DFT results

Calculations on the aqueous cleavage of the In-O bond of In(OH)2(H2O)-OSn(OH)3 (a cluster model of an oxide of In, Ga, Zn or Sn, such as IGZO or ITO) by HF with H3O⁺ (3 further explicit waters, etchant at 1 mol/L, its parts already together, a path on which the metal first binds the new group) with ωB97M-V/SMD//B3LYP-D4 (remark: this method missed its lab check; the metal has fewer neighbors than in many solids, so may react far more easily than its film; the metal may hold too few waters; ωB97M-V's barriers on metals are below measured ones; forms with a further bridge, which can be much lower, were left out) yield a gas-phase electronic component of the free-energy barrier at 25 °C of 56.0 kJ/mol, a contribution of implicit solvation to the free energy of activation at 25 °C of 4.6 kJ/mol, a contribution of the zero-point energy change to the free energy of activation at 25 °C of -10.4 kJ/mol, a ΔH‡_thermal (25 °C, excl. ZPE) of 1.8 kJ/mol and an entropic contribution (−TΔS‡) to the Gibbs free energy of activation at 25 °C of -4.9 kJ/mol.
With ωB97M-V/SMD//B3LYP-D4, we obtain for the aqueous cleavage of the Si-N bond of Si(OH)3-NHSiH3 (a cluster model of silicon nitride) by water (4 further explicit waters, in pure water, associative path) (remark: this method missed its lab check; ωB97M-V's Si-N barriers are far below those from measured etch rates) a gas-phase electronic component of the free-energy barrier at 25 °C of 1.5 kJ/mol, a contribution of implicit solvation to the free energy of activation at 25 °C of 17.1 kJ/mol, a contribution of the zero-point energy change to the free energy of activation at 25 °C of 12.4 kJ/mol, a ΔH‡_thermal (25 °C, excl. ZPE) of -7.0 kJ/mol and an entropic contribution (−TΔS‡) to the Gibbs free energy of activation at 25 °C of 64.0 kJ/mol.
Calculations on the splitting of the silicon model compound SiF3-SiH2SiH3 at the Si-Si bond by the OH⁻ anion in water (plus 3 explicit H2O, etchant conc. 1 M, proceeding associatively) with ωB97M-V/SMD//B3LYP-D4 (remark: this method missed its lab check) yield a gas-phase electronic component of the free-energy barrier at 25 °C of 28.6 kJ/mol, a contribution of implicit solvation to the free energy of activation at 25 °C of 39.8 kJ/mol, a contribution of the zero-point energy change to the free energy of activation at 25 °C of -7.4 kJ/mol, a ΔH‡_thermal (25 °C, excl. ZPE) of -0.6 kJ/mol and an entropic contribution (−TΔS‡) to the Gibbs free energy of activation at 25 °C of 1.2 kJ/mol.
With ωB97M-V/SMD//B3LYP-D4, we obtain for aqueous-phase scission of the molybdenum–oxygen bond in MoO2(OH)-OMoO2OH (a molecular model for MoO3) by HF (extra explicit waters: 2, etchant: 1 M, path: new group binds to the metal first) (remark: this method missed its lab check; the metal has fewer neighbors than in many solids, so may react far more easily than its film; the metal may hold too few waters; ωB97M-V's barriers on metals are below measured ones; forms with a further bridge, which can be much lower, were left out) a gas-phase electronic component of the free-energy barrier at 25 °C of -1.3 kJ/mol, a contribution of implicit solvation to the free energy of activation at 25 °C of 54.6 kJ/mol, a contribution of the zero-point energy change to the free energy of activation at 25 °C of -9.1 kJ/mol, a ΔH‡_thermal (25 °C, excl. ZPE) of -2.0 kJ/mol and an entropic contribution (−TΔS‡) to the Gibbs free energy of activation at 25 °C of 3.3 kJ/mol.
Calculations on aqueous-phase HCl attack cleaving the Ta–N linkage of the TaO(OH)2-NHTaO(OH)2 cluster representing an oxidized tantalum nitride surface (3 more waters included explicitly, 1 mol dm⁻³ etchant with its components already associated, metal first takes up the new ligand) with ωB97M-V/SMD//B3LYP-D4 (remark: this method missed its lab check; the metal has fewer neighbors than in many solids, so may react far more easily than its film; the metal may hold too few waters; ωB97M-V's barriers on metals are below measured ones; forms with a further bridge, which can be much lower, were left out) yield a gas-phase electronic component of the free-energy barrier at 25 °C of 66.2 kJ/mol, a contribution of implicit solvation to the free energy of activation at 25 °C of -9.8 kJ/mol, a contribution of the zero-point energy change to the free energy of activation at 25 °C of -6.7 kJ/mol, a ΔH‡_thermal (25 °C, excl. ZPE) of 1.0 kJ/mol and an entropic contribution (−TΔS‡) to the Gibbs free energy of activation at 25 °C of -4.2 kJ/mol.
With ωB97M-V/SMD//B3LYP-D4, we obtain for the aqueous oxidation of the Ge-Ge bond of Ge(OH)F2-GeH3 (a cluster model of germanium) by H2O2 (3 further explicit waters, etchant at 1 mol/L, multistep oxidation) (remark: this method missed its lab check; B3LYP-D4 and ωB97M-V disagree, so the saddle may be misplaced; a lower path may exist; ωB97M-V's barriers for Ge and SiGe are far above those from measured etch rates) a gas-phase electronic component of the free-energy barrier at 25 °C of 75.0 kJ/mol, a contribution of implicit solvation to the free energy of activation at 25 °C of -4.7 kJ/mol, a contribution of the zero-point energy change to the free energy of activation at 25 °C of -8.3 kJ/mol, a ΔH‡_thermal (25 °C, excl. ZPE) of 1.1 kJ/mol and an entropic contribution (−TΔS‡) to the Gibbs free energy of activation at 25 °C of 48.1 kJ/mol.
With ωB97M-V/SMD//B3LYP-D4, we obtain for aqueous Ge–Ge hydrolysis of the germanium model cluster GeH2(GeH3)–GeH3 (direct mechanism in pure water, no adduct, 6 extra explicit H2O) (remark: this method missed its lab check; rough, as its top isn't a saddle; ωB97M-V's barriers for Ge and SiGe are far above those from measured etch rates) a gas-phase electronic component of the free-energy barrier at 25 °C of 214.4 kJ/mol, a contribution of implicit solvation to the free energy of activation at 25 °C of -100.8 kJ/mol, a contribution of the zero-point energy change to the free energy of activation at 25 °C of -0.9 kJ/mol, a ΔH‡_thermal (25 °C, excl. ZPE) of 0.2 kJ/mol and an entropic contribution (−TΔS‡) to the Gibbs free energy of activation at 25 °C of 47.5 kJ/mol.
Calculations on aqueous-phase Si–O bond scission in the SiO2 cluster model Si(OH)F2-OSi(OH)3 by HF in the presence of HCl (3 more waters included explicitly, 1 mol dm⁻³ etchant with its components already associated, proceeds associatively) with ωB97M-V/SMD//B3LYP-D4 (remark: this method missed its lab check) yield a gas-phase electronic component of the free-energy barrier at 25 °C of -64.6 kJ/mol, a contribution of implicit solvation to the free energy of activation at 25 °C of 27.1 kJ/mol, a contribution of the zero-point energy change to the free energy of activation at 25 °C of 14.7 kJ/mol, a ΔH‡_thermal (25 °C, excl. ZPE) of -2.4 kJ/mol and an entropic contribution (−TΔS‡) to the Gibbs free energy of activation at 25 °C of 61.6 kJ/mol.
Calculations on the aqueous Si(CH3)3-NHSiH3 + H2PO4⁻ reaction (Si–N cleavage, SiCN cluster model) (extra explicit H2O: 3, etchant: 1 mol/L, pathway: direct, no adduct) with ωB97M-V/SMD//B3LYP-D4 (remark: this method missed its lab check; ωB97M-V's Si-N barriers are far below those from measured etch rates) yield a gas-phase electronic component of the free-energy barrier at 25 °C of 196.8 kJ/mol, a contribution of implicit solvation to the free energy of activation at 25 °C of -176.1 kJ/mol, a contribution of the zero-point energy change to the free energy of activation at 25 °C of 11.4 kJ/mol, a ΔH‡_thermal (25 °C, excl. ZPE) of 0.4 kJ/mol and an entropic contribution (−TΔS‡) to the Gibbs free energy of activation at 25 °C of 52.2 kJ/mol.
Calculations on the aqueous oxidation of the In-Sb bond of InCl2(H2O)-SbH2 (a cluster model of InSb) by H2O2 (3 further explicit waters, etchant at 1 mol/L, multistep oxidation) with ωB97M-V/SMD//B3LYP-D4 (remark: this method missed its lab check; the metal has fewer neighbors than in many solids, so may react far more easily than its film; the metal may hold too few waters; ωB97M-V's barriers on metals are below measured ones) yield a gas-phase electronic component of the free-energy barrier at 25 °C of -18.1 kJ/mol, a contribution of implicit solvation to the free energy of activation at 25 °C of 76.5 kJ/mol, a contribution of the zero-point energy change to the free energy of activation at 25 °C of 3.2 kJ/mol, a ΔH‡_thermal (25 °C, excl. ZPE) of -2.4 kJ/mol and an entropic contribution (−TΔS‡) to the Gibbs free energy of activation at 25 °C of 60.9 kJ/mol.
With ωB97M-V/SMD//B3LYP-D4, we obtain for the aqueous oxidation of the Si-As bond of SiH2(OH)-AsH2 (a cluster model of arsenic-doped silicon) by ClO⁻ (one-step oxidation, [etchant] = 1 M, 3 extra explicit H2O) (remark: this method missed its lab check; only the oxidant's O transfer was searched, and its Cl transfer may be much faster) a gas-phase electronic component of the free-energy barrier at 25 °C of -90.7 kJ/mol, a contribution of implicit solvation to the free energy of activation at 25 °C of 56.7 kJ/mol, a contribution of the zero-point energy change to the free energy of activation at 25 °C of 12.9 kJ/mol, a ΔH‡_thermal (25 °C, excl. ZPE) of -3.3 kJ/mol and an entropic contribution (−TΔS‡) to the Gibbs free energy of activation at 25 °C of 59.9 kJ/mol.
With ωB97M-V/SMD//B3LYP-D4, we obtain for Sn-N cleavage by aqueous OH⁻ etchant on surface-oxidized Sn nitride (surface cluster model SnF3-NHSn(OH)3) (extra explicit H2O: 3, etchant: 1 mol/L, reaction type: hydrolysis) (remark: this method missed its lab check; rough, as its top isn't a saddle; the metal has fewer neighbors than in many solids, so may react far more easily than its film; the metal may hold too few waters; ωB97M-V's barriers on metals are below measured ones; forms with a further bridge, which can be much lower, were left out) a gas-phase electronic component of the free-energy barrier at 25 °C of 63.3 kJ/mol, a contribution of implicit solvation to the free energy of activation at 25 °C of 31.7 kJ/mol, a contribution of the zero-point energy change to the free energy of activation at 25 °C of -1.6 kJ/mol, a ΔH‡_thermal (25 °C, excl. ZPE) of 0.9 kJ/mol and an entropic contribution (−TΔS‡) to the Gibbs free energy of activation at 25 °C of -2.8 kJ/mol.
Calculations on the breaking by OH⁻ in the presence of N(CH3)4⁺, in water, of the Si-Si bond of an edge SiHF-Si on a ten-atom silicon cage capped with H (a (100)-face cluster model of silicon) (3 more waters included explicitly, 1 mol dm⁻³ etchant with its components already associated, proceeds associatively) with ωB97M-V/SMD//B3LYP-D4 (remark: this method missed its lab check; rough, as its top isn't a saddle) yield a gas-phase electronic component of the free-energy barrier at 25 °C of -56.2 kJ/mol, a contribution of implicit solvation to the free energy of activation at 25 °C of 23.2 kJ/mol, a contribution of the zero-point energy change to the free energy of activation at 25 °C of 2.9 kJ/mol, a ΔH‡_thermal (25 °C, excl. ZPE) of 2.8 kJ/mol and an entropic contribution (−TΔS‡) to the Gibbs free energy of activation at 25 °C of 51.2 kJ/mol.
Calculations on the aqueous Si(CH3)2(NH2)-NHSiH3 + H2F3⁻ reaction (Si–N cleavage, SiCN cluster model) (plus 3 explicit H2O, etchant conc. 1 M, proceeding associatively) with ωB97M-V/SMD//B3LYP-D4 (remark: this method missed its lab check; probably overstates the barrier, as another protonated group would leave first; ωB97M-V's Si-N barriers are far below those from measured etch rates) yield a gas-phase electronic component of the free-energy barrier at 25 °C of 72.0 kJ/mol, a contribution of implicit solvation to the free energy of activation at 25 °C of -39.8 kJ/mol, a contribution of the zero-point energy change to the free energy of activation at 25 °C of 7.5 kJ/mol, a ΔH‡_thermal (25 °C, excl. ZPE) of -2.9 kJ/mol and an entropic contribution (−TΔS‡) to the Gibbs free energy of activation at 25 °C of 6.3 kJ/mol.
With ωB97M-V/SMD//B3LYP-D4, we obtain for W-O bond breaking by acid hydrolysis (H3O⁺, aqueous) in the WO2(OH)-OWO2OH cluster model of WO3 (hydrolysis, 1 extra explicit water, 1 M etchant) (remark: this method missed its lab check; rough, as its top isn't a saddle; the metal has fewer neighbors than in many solids, so may react far more easily than its film; the metal may hold too few waters; with so few waters the barrier may be far off; ωB97M-V's barriers on metals are below measured ones; forms with a further bridge, which can be much lower, were left out) a gas-phase electronic component of the free-energy barrier at 25 °C of -114.7 kJ/mol, a contribution of implicit solvation to the free energy of activation at 25 °C of 98.9 kJ/mol, a contribution of the zero-point energy change to the free energy of activation at 25 °C of 11.1 kJ/mol, a ΔH‡_thermal (25 °C, excl. ZPE) of -1.8 kJ/mol and an entropic contribution (−TΔS‡) to the Gibbs free energy of activation at 25 °C of 49.9 kJ/mol.
Calculations on the aqueous cleavage of the Si-C bond of Si(OH)3-CH3 (a cluster model of a low-k organosilicate) by OH⁻ (no further explicit waters, etchant at 1 mol/L, associative path) with ωB97M-V/SMD//B3LYP-D4 (remark: this method missed its lab check; B3LYP-D4 and ωB97M-V disagree, so the saddle may be misplaced; with so few waters the barrier may be far off) yield a gas-phase electronic component of the free-energy barrier at 25 °C of 62.8 kJ/mol, a contribution of implicit solvation to the free energy of activation at 25 °C of 49.6 kJ/mol, a contribution of the zero-point energy change to the free energy of activation at 25 °C of -5.8 kJ/mol, a ΔH‡_thermal (25 °C, excl. ZPE) of -3.0 kJ/mol and an entropic contribution (−TΔS‡) to the Gibbs free energy of activation at 25 °C of 7.7 kJ/mol.
With ωB97M-V/SMD//B3LYP-D4, we obtain for the aqueous cleavage of the Sn-O bond of Sn(OH)3-OZn(OH)(H2O)2 (a cluster model of an oxide of In, Ga, Zn or Sn, such as IGZO or ITO) by HF with H3O⁺ (3 further explicit waters, etchant at 1 mol/L, its parts already together, a path on which the metal first binds the new group) (remark: this method missed its lab check; the metal has fewer neighbors than in many solids, so may react far more easily than its film; the metal may hold too few waters; ωB97M-V's barriers on metals are below measured ones; forms with a further bridge, which can be much lower, were left out) a gas-phase electronic component of the free-energy barrier at 25 °C of 159.1 kJ/mol, a contribution of implicit solvation to the free energy of activation at 25 °C of -105.3 kJ/mol, a contribution of the zero-point energy change to the free energy of activation at 25 °C of -14.5 kJ/mol, a ΔH‡_thermal (25 °C, excl. ZPE) of -1.9 kJ/mol and an entropic contribution (−TΔS‡) to the Gibbs free energy of activation at 25 °C of 2.3 kJ/mol.
With ωB97M-V/SMD//B3LYP-D4, we obtain for aqueous-phase scission of the scandium–nitrogen bond in ScCl2(H2O)-NHSc(OH)2(H2O) (a molecular model for ScN) by H3PO4 (extra explicit waters: 3, etchant: 1 M, path: new group binds to the metal first) (remark: this method missed its lab check; rough, as its top isn't a saddle; the metal has fewer neighbors than in many solids, so may react far more easily than its film; the metal may hold too few waters; ωB97M-V's barriers on metals are below measured ones; forms with a further bridge, which can be much lower, were left out) a gas-phase electronic component of the free-energy barrier at 25 °C of 31.0 kJ/mol, a contribution of implicit solvation to the free energy of activation at 25 °C of 41.3 kJ/mol, a contribution of the zero-point energy change to the free energy of activation at 25 °C of -1.3 kJ/mol, a ΔH‡_thermal (25 °C, excl. ZPE) of -1.3 kJ/mol and an entropic contribution (−TΔS‡) to the Gibbs free energy of activation at 25 °C of 2.9 kJ/mol.
With ωB97M-V/SMD//B3LYP-D4, we obtain for the aqueous oxidation of the SiHF-Si back bond at an edge site of an H-capped Si10 cluster modelling silicon (100), by peracetic acid with HF (3 extra explicit H2O, preassociated etchant at 1 mol/L, multistep oxidation) (remark: this method missed its lab check) a gas-phase electronic component of the free-energy barrier at 25 °C of 10.3 kJ/mol, a contribution of implicit solvation to the free energy of activation at 25 °C of 0.0 kJ/mol, a contribution of the zero-point energy change to the free energy of activation at 25 °C of 2.4 kJ/mol, a ΔH‡_thermal (25 °C, excl. ZPE) of -0.5 kJ/mol and an entropic contribution (−TΔS‡) to the Gibbs free energy of activation at 25 °C of 59.5 kJ/mol.
Calculations on the aqueous cleavage of the Si-Ge bond of Si(OH)3-Ge(SiH3)3 (a cluster model of SiGe) by F⁻ (3 further explicit waters, etchant at 1 mol/L, associative path) with ωB97M-V/SMD//B3LYP-D4 (remark: this method missed its lab check; ωB97M-V's barriers for Ge and SiGe are far above those from measured etch rates) yield a gas-phase electronic component of the free-energy barrier at 25 °C of -131.6 kJ/mol, a contribution of implicit solvation to the free energy of activation at 25 °C of 86.2 kJ/mol, a contribution of the zero-point energy change to the free energy of activation at 25 °C of 17.4 kJ/mol, a ΔH‡_thermal (25 °C, excl. ZPE) of -5.9 kJ/mol and an entropic contribution (−TΔS‡) to the Gibbs free energy of activation at 25 °C of 70.9 kJ/mol.
With ωB97M-V/SMD//B3LYP-D4, we obtain for the oxidation of Si(OH)3-H at the Si-H bond by aqueous H2O2 in the presence of HF (3 extra explicit H2O, preassociated etchant at 1 mol/L, multistep oxidation) (remark: this method missed its lab check) a gas-phase electronic component of the free-energy barrier at 25 °C of 37.7 kJ/mol, a contribution of implicit solvation to the free energy of activation at 25 °C of 28.1 kJ/mol, a contribution of the zero-point energy change to the free energy of activation at 25 °C of 1.6 kJ/mol, a ΔH‡_thermal (25 °C, excl. ZPE) of -3.4 kJ/mol and an entropic contribution (−TΔS‡) to the Gibbs free energy of activation at 25 °C of 55.5 kJ/mol.
Calculations on aqueous-phase scission of the yttrium–oxygen bond in Y(OH)F(H2O)-OY(OH)2(H2O) (a molecular model for Y2O3) by HF (extra explicit waters: 3, etchant: 1 M, path: new group binds to the metal first) with ωB97M-V/SMD//B3LYP-D4 (remark: this method missed its lab check; the metal has fewer neighbors than in many solids, so may react far more easily than its film; the metal may hold too few waters; ωB97M-V's barriers on metals are below measured ones; forms with a further bridge, which can be much lower, were left out) yield a gas-phase electronic component of the free-energy barrier at 25 °C of 79.3 kJ/mol, a contribution of implicit solvation to the free energy of activation at 25 °C of -30.8 kJ/mol, a contribution of the zero-point energy change to the free energy of activation at 25 °C of -10.1 kJ/mol, a ΔH‡_thermal (25 °C, excl. ZPE) of -0.2 kJ/mol and an entropic contribution (−TΔS‡) to the Gibbs free energy of activation at 25 °C of -1.5 kJ/mol.
Calculations on the splitting of Ge(SiH3)3-SiH3 (model cluster for SiGe) at its Ge–Si bond by the HF2⁻ anion together with the NH4⁺ cation in aqueous medium (microsolvated by 3 additional H2O, c(preassociated etchant) = 1 mol/L, direct path without an adduct) with ωB97M-V/SMD//B3LYP-D4 (remark: this method missed its lab check; ωB97M-V's barriers for Ge and SiGe are far above those from measured etch rates) yield a gas-phase electronic component of the free-energy barrier at 25 °C of 143.2 kJ/mol, a contribution of implicit solvation to the free energy of activation at 25 °C of -9.0 kJ/mol, a contribution of the zero-point energy change to the free energy of activation at 25 °C of -4.7 kJ/mol, a ΔH‡_thermal (25 °C, excl. ZPE) of 2.0 kJ/mol and an entropic contribution (−TΔS‡) to the Gibbs free energy of activation at 25 °C of 51.8 kJ/mol.
Calculations on OH⁻-induced Ge–O bond breaking in the oxidized-SiGe model compound Ge(OH)3-OSiH3 in water (plus 2 explicit H2O, etchant conc. 1 M, proceeding associatively) with ωB97M-V/SMD//B3LYP-D4 (remark: this method missed its lab check) yield a gas-phase electronic component of the free-energy barrier at 25 °C of 2.2 kJ/mol, a contribution of implicit solvation to the free energy of activation at 25 °C of 24.3 kJ/mol, a contribution of the zero-point energy change to the free energy of activation at 25 °C of -1.8 kJ/mol, a ΔH‡_thermal (25 °C, excl. ZPE) of -5.8 kJ/mol and an entropic contribution (−TΔS‡) to the Gibbs free energy of activation at 25 °C of 14.3 kJ/mol.
With ωB97M-V/SMD//B3LYP-D4, we obtain for the aqueous cleavage of the Si-N bond of SiF3-N(CH3)2 (a cluster model of SiCN) by HF (3 further explicit waters, etchant at 1 mol/L, associative path) (remark: this method missed its lab check; rough, as its top isn't a saddle; ωB97M-V's Si-N barriers are far below those from measured etch rates) a gas-phase electronic component of the free-energy barrier at 25 °C of 49.5 kJ/mol, a contribution of implicit solvation to the free energy of activation at 25 °C of 29.4 kJ/mol, a contribution of the zero-point energy change to the free energy of activation at 25 °C of -10.7 kJ/mol, a ΔH‡_thermal (25 °C, excl. ZPE) of 2.0 kJ/mol and an entropic contribution (−TΔS‡) to the Gibbs free energy of activation at 25 °C of -7.3 kJ/mol.
With ωB97M-V/SMD//B3LYP-D4, we obtain for the breaking of the In-O bond in a cluster model of In2O3, In(OH)2(H2O)-OIn(OH)2(H2O), on reaction with F⁻ in the aqueous phase (extra explicit waters: 3, etchant: 1 M, path: new group binds to the metal first) (remark: this method missed its lab check; the metal has fewer neighbors than in many solids, so may react far more easily than its film; the metal may hold too few waters; ωB97M-V's barriers on metals are below measured ones; forms with a further bridge, which can be much lower, were left out) a gas-phase electronic component of the free-energy barrier at 25 °C of 11.5 kJ/mol, a contribution of implicit solvation to the free energy of activation at 25 °C of 25.3 kJ/mol, a contribution of the zero-point energy change to the free energy of activation at 25 °C of -0.6 kJ/mol, a ΔH‡_thermal (25 °C, excl. ZPE) of -2.6 kJ/mol and an entropic contribution (−TΔS‡) to the Gibbs free energy of activation at 25 °C of 4.7 kJ/mol.
With ωB97M-V/SMD//B3LYP-D4, we obtain for cleavage of Si-O in Si(CH2OH)(OH)2-OSiH3 by HF in water, Si(CH2OH)(OH)2-OSiH3 being a cluster model of either a low-k film or a silane monolayer (plus 3 explicit H2O, etchant conc. 1 M, proceeding associatively) (remark: this method missed its lab check) a gas-phase electronic component of the free-energy barrier at 25 °C of -31.3 kJ/mol, a contribution of implicit solvation to the free energy of activation at 25 °C of 5.7 kJ/mol, a contribution of the zero-point energy change to the free energy of activation at 25 °C of 18.5 kJ/mol, a ΔH‡_thermal (25 °C, excl. ZPE) of -6.2 kJ/mol and an entropic contribution (−TΔS‡) to the Gibbs free energy of activation at 25 °C of 64.6 kJ/mol.
Calculations on the aqueous cleavage of the Hf-N bond of HfF3-NHHf(OH)3 (a cluster model of the oxidised surface of a nitride of Hf) by HF (3 further explicit waters, etchant at 1 mol/L, a path on which the metal first binds the new group) with ωB97M-V/SMD//B3LYP-D4 (remark: this method missed its lab check; the metal has fewer neighbors than in many solids, so may react far more easily than its film; the metal may hold too few waters; ωB97M-V's barriers on metals are below measured ones; forms with a further bridge, which can be much lower, were left out) yield a gas-phase electronic component of the free-energy barrier at 25 °C of 71.4 kJ/mol, a contribution of implicit solvation to the free energy of activation at 25 °C of 1.5 kJ/mol, a contribution of the zero-point energy change to the free energy of activation at 25 °C of -3.3 kJ/mol, a ΔH‡_thermal (25 °C, excl. ZPE) of -0.7 kJ/mol and an entropic contribution (−TΔS‡) to the Gibbs free energy of activation at 25 °C of 1.1 kJ/mol.
Calculations on Si–Si bond rupture in aqueous medium with F⁻ as the etching species (silicon represented by the cluster Si(SiH3)(OH)2–SiH3) (plus 6 explicit H2O, etchant conc. 1 M, proceeding associatively) with ωB97M-V/SMD//B3LYP-D4 (remark: this method missed its lab check) yield a gas-phase electronic component of the free-energy barrier at 25 °C of -79.9 kJ/mol, a contribution of implicit solvation to the free energy of activation at 25 °C of 54.6 kJ/mol, a contribution of the zero-point energy change to the free energy of activation at 25 °C of 4.9 kJ/mol, a ΔH‡_thermal (25 °C, excl. ZPE) of -0.1 kJ/mol and an entropic contribution (−TΔS‡) to the Gibbs free energy of activation at 25 °C of 54.9 kJ/mol.
With ωB97M-V/SMD//B3LYP-D4, we obtain for Si–C bond cleavage by aqueous NH2O⁻ in the low-k organosilicate cluster model Si(OSiH3)(OH)2-CH3 (plus 3 explicit H2O, etchant conc. 1 M, proceeding associatively) (remark: this method missed its lab check; B3LYP-D4 and ωB97M-V disagree, so the saddle may be misplaced) a gas-phase electronic component of the free-energy barrier at 25 °C of 149.6 kJ/mol, a contribution of implicit solvation to the free energy of activation at 25 °C of 8.4 kJ/mol, a contribution of the zero-point energy change to the free energy of activation at 25 °C of -13.9 kJ/mol, a ΔH‡_thermal (25 °C, excl. ZPE) of 0.3 kJ/mol and an entropic contribution (−TΔS‡) to the Gibbs free energy of activation at 25 °C of 2.5 kJ/mol.
Calculations on the aqueous oxidation of the Si-H bond of Si(SiH3)(NH2)(OH)-H (a cluster model of silicon with nitrogen) by HO2⁻ (3 further explicit waters, etchant at 1 mol/L, multistep oxidation) with ωB97M-V/SMD//B3LYP-D4 (remark: this method missed its lab check; probably overstates the barrier, as another protonated group would leave first; B3LYP-D4 and ωB97M-V disagree, so the saddle may be misplaced; probably too high, as this functional overestimates saddles with a long O-O bond) yield a gas-phase electronic component of the free-energy barrier at 25 °C of 41.2 kJ/mol, a contribution of implicit solvation to the free energy of activation at 25 °C of 30.3 kJ/mol, a contribution of the zero-point energy change to the free energy of activation at 25 °C of -9.0 kJ/mol, a ΔH‡_thermal (25 °C, excl. ZPE) of -2.3 kJ/mol and an entropic contribution (−TΔS‡) to the Gibbs free energy of activation at 25 °C of 5.0 kJ/mol.
With ωB97M-V/SMD//B3LYP-D4, we obtain for the GeH(GeH3)2-H + Cl2 reaction (Ge–H oxidation, aqueous, Ge cluster model) (one-step oxidation, [etchant] = 1 M, 3 extra explicit H2O) (remark: this method missed its lab check; rough, as its top isn't a saddle; ωB97M-V's barriers for Ge and SiGe are far above those from measured etch rates) a gas-phase electronic component of the free-energy barrier at 25 °C of 8.7 kJ/mol, a contribution of implicit solvation to the free energy of activation at 25 °C of -29.5 kJ/mol, a contribution of the zero-point energy change to the free energy of activation at 25 °C of -1.4 kJ/mol, a ΔH‡_thermal (25 °C, excl. ZPE) of 5.1 kJ/mol and an entropic contribution (−TΔS‡) to the Gibbs free energy of activation at 25 °C of 40.9 kJ/mol.